With PBE, we obtain for intermetallic AuCuPb4Sn4 (space group C2, #5) a DOS within ~0.2 eV of EF of 0.481 states/eV per atom.